Calculated properties

With r²SCAN, we obtain for Tm7P3S6 (space group P-31m) a density of 6.49 g/cm³ and an energy above competing phases of 13 meV/atom.

With rev-vdW-DF2, we obtain for orthorhombic SrNdGaO4 (space group Pna21) a density of 6.53 g/cm³ and an energy above competing phases of 20 meV/atom.

With r²SCAN, we obtain for Mg4Al11O20 (space group R-3m) a density of 3.59 g/cm³, an energy above competing phases of 57 meV/atom and a cohesive energy of 6.12 eV/atom.

As measured, Cs2NaYBr6 (Fm-3m) has a density of 3.9 g/cm³ (Ce-doped). With r²SCAN, we obtain for tetragonal Cs2NaYBr6 (space group I4/m) a density of 3.91 g/cm³, an energy above competing phases of -15 meV/atom and a cohesive energy of 3.56 eV/atom.